crystal  system  method  N(2p) character of the hole left by vertical ionisation [%]  C(2p) character of the hole left by vertical ionisation [%]  H(1s) character of the hole left by vertical ionisation [%]  root-mean-square (RMS) radius of the orbital from which the electron is removed in vertical ionization [Å]
gaseous Cu(nacnac)(SMe2)  name: (dimethyl sulfide)(N,N'-dimethyl-2,4-pentanediiminato)copper  ωB97M-V//ωB97X-D3(BJ)  46  42  5  2.1